Computed values

Task: estimate the RPBE//rev-vdW-DF2 result for the reaction BHOC(CH3)(CHC(CH3)(O))* → acac* + BH* on Rh(111) (acac: acetylacetonate).
Answer: activation barrier relative to the adsorbed reactant 1.25 eV

Task: estimate the r2SCAN meta-GGA result for a MIM capacitor stack with an amorphous HfO₂ dielectric, TiN(111) electrodes and 5.2 added O atoms per nm² (int. 1) (remark: one small model of the interface; the same calculation in HSE06 failed its lab check).
Answer: conduction band offset between the metal Fermi level and the oxide, E_CBM − E_F 0.41 eV

Task: estimate the HSE06 on r2SCAN geometries result for an In atom (bonded to 4 O; 3.86 Å from the defect) at an O vacancy holding one H (charge +1; as H on metal; the missing O was bonded to 1 Ga and 3 Zn; nearest metals Ga at 1.7 Å, Zn at 2.0 Å, Zn at 2.3 Å, Zn at 2.6 Å and Ga at 3.8 Å) in low-density a-InGaZnO₄ model with ρ = 4.75 g·cm⁻³ (remark: such values missed their lab check, which had only other elements; a learned potential made the glass).
Answer: C_Q(¹¹⁵In) 170 MHz

Task: estimate the harmonic transition-state theory on r2SCAN+rVV10//rev-vdW-DF2 result for the reaction Al(CH3CH(CH2)CH3)2(EtCp)* → Al(CH3CH(CH2)CH3)2* + (EtCp)* on Al/Ir-terminated IrAl(110) (remark: the same calculation in rev-vdW-DF2 missed its lab check on barriers; no saddle was found on the path).
Answer: lg(k_fwd/s⁻¹) at 200 °C 6.1, lg(k_fwd/s⁻¹) at 300 °C 7.7, lg(k_fwd/s⁻¹) at 400 °C 8.8, base-10 logarithm of the per-site reverse rate constant in s⁻¹ at 300 °C and unit coverages 6.0 and log10 of the reactive sticking coefficient at 300 °C 0.0

Task: estimate the HSE06 (relaxed in HSE06) result for a single N-for-O substitution in an amorphous oxide with cation composition In:Ga:Zn = 5:1:3 (O site originally coordinated by Ga (1.85 Å) and two Zn (1.94 and 1.95 Å)) (remark: a learned potential made the glass; not checked against measurements, and a related check on crystals missed; one site in one model).
Answer: donor ionization energy (0/+) 0.77 eV, acceptor level (-/0) below E_c 0.80 eV, transition level (-/+) above E_v 1.50 eV, donor level (0/+) above E_v 1.51 eV and acceptor ionization energy (-/0) 1.48 eV

Task: estimate the HSE06-D3(BJ)//r2SCAN+rVV10 with a CCSD(T) cluster correction result for the reaction SiH3Cl(g) → SiH3* + Cl* (dissociative adsorption) at the two atoms of the upper terrace's last dimer (bare Si and bare Si) on otherwise H-saturated Si(001)(2×1) containing rebonded SB steps (4.73 nm² surface cell) (remark: r2SCAN+rVV10 missed its lab check on barriers).
Answer: forward reaction barrier from the adsorbed state 0.28 eV, energy of the transition state above the separated reactants 0.02 eV, reverse activation energy 2.27 eV and overall activation energy, largest rise from any state to a later one 0.28 eV

Q: What does r2SCAN+rVV10 on rescaled rev-vdW-DF2 geometries give for Sb in place of one Si atom in the top plane of the Si-terminated NiSi2(111) surface (remark: the same calculation in rev-vdW-DF2 missed its lab check on pure metals)?
A: The reaction energy of Sb-for-Si substitution by SbH₃ gas, with 3/2 H₂(g) and solid Si as by-products is -1.78 eV and the segregation energy relative to the equivalent site 4.6 Å below the surface (negative if this site is favored) is -2.52 eV.

Q: What does rev-vdW-DF2 give for 1H-NbS₂ monolayer, free-standing, with one top-side S point vacancy and one Zr atom (adatom binding site reached from the lower side)?
A: The Bader charge of Zr is 1.60 e, the Hirshfeld moment on Zr is 0.00 Bohr magnetons, the net spin magnetization is 0 Bohr magnetons, the minimum Zr–S separation is 2.33 Å and the minimum Zr–Nb separation is 3.13 Å.

Q: What does HSE06 on r2SCAN geometries give for an In atom (bonded to 6 O at 2.14 to 2.45 Å) in amorphous In-Ga-Zn oxide (In:Ga:Zn = 3:1:2) (defect-free, quenched sample 2) (remark: such values missed their lab check, which had only other elements; a learned potential made the glass)?
A: The C_Q(¹¹⁵In) is 229 MHz.

Q: What does ωB97X-D3(BJ) give for gaseous Fe(CO)4⁺ (doublet, cation of: tetracarbonyliron) (remark: a ground state's spin is unsure)?
A: The central atom–ligand distance d(Fe–C) is 1.903 Å, the minimum C-Fe-C angle is 90 ° and the maximum bond angle θ(C-Fe-C) is 180 °.

Task: estimate the HSE06 hybrid DFT result for substitutional Cl on the O site in amorphous In-Ga-O (In:Ga = 1:1) (site: O, original coordination: 2 Ga (1.84, 1.84 Å) + 1 In (2.18 Å), Fermi level: CBM, reference states: ½Cl₂ and ½O₂) (remark: a learned potential made the glass; not checked against measurements; one site in one model).
Answer: energy required to form the defect in charge state +1 2.21 eV

Q: What does transition-state theory on optB88-vdW//r2SCAN+rVV10 give for the reaction [C2H3O2]* + AlMe2(OiPr) → Me* + [C2H3O2]AlMe(OiPr)* (AlMe2(OiPr) = isopropoxodimethylaluminium) at a full inhibitor layer of acetic acid (bound by AcOH + OH* → C2H3O2* + H2O; 5.4 per nm²), less one molecule per cell, on a-Al₂O₃ with an OH site density of 7.2 sites/nm² (1.11 nm² surface unit cell, gas-phase pressure of 10 Pa) (remark: not checked against measurements; an unconfirmed saddle; one patch of a glass that a learned potential made; the product can fall back, so it assumes a further step that takes 1 s; the reference layer relaxed to a lower form; the slab has a lower form; with estimated vibrations)?
A: The log10 of the net turnover frequency in s⁻¹ at 150 °C, neglecting competing reactions is -13.5, the log10 of the net turnover frequency in s⁻¹ at 250 °C, neglecting competing reactions is -12.2 and the log10 of the net turnover frequency in s⁻¹ at 350 °C, neglecting competing reactions is -13.0.